Simulation summary

With r²SCAN, we obtain for Cu2MgSnTe4 [I-4, no. 82] a shear modulus of 20 GPa and a Young's modulus of 53 GPa.
With r²SCAN, we obtain for TiTe [P63/mmc, no. 194] a shear modulus of 44 GPa and a Young's modulus of 107 GPa.
Calculations on MoSeS [P-3m1, no. 164] with r2SCAN+rVV10 yield a shear modulus of 29 GPa and a Young's modulus of 74 GPa.
Calculations on YScIr3Al [R3m] with r²SCAN yield a shear modulus of 71 GPa and a Young's modulus of 187 GPa.